Calculated properties

| formula | space group | case | theory | remark | result |
|---|---|---|---|---|---|
| gas-phase reaction [InH2(OH)]2 → 2 InH2(OH) | - | - | ωB97M(2)//PBE0-D3(BJ) | not checked against measurements | 298 K dissociation enthalpy 203.5 kJ mol⁻¹ |
| AlMo₃ | Pm-3n | off-center Cl on the Mo site | DFT (r2SCAN) | not checked against measurements | defect formation energy relative to the lowest-energy Cl site at the Mo-rich limit where a native defect becomes spontaneous 1.34 eV; defect formation energy relative to the lowest-energy Cl site at the Al-rich limit where a native defect becomes spontaneous 0.00 eV; formation energy relative to the most stable Cl site, at the midpoint of the chemical potential range 0.00 eV |